crystal  symmetry  system  theory  calculated band gap Eg [eV]
YRh2Ga2  -  (100) film, about 8 Å thick (on the ordered crystal's own axes)  WC  0.00
(100)-oriented Ga₃N₂P surface  No. 5  10.1 Å film  r2SCAN  1.54
Sc2MoSi2  P4/mbm  (100) surface, 13.3 Å film  HSE06  0.00
PbCdSn₂Se₄  No. 66  -  LAK  0.00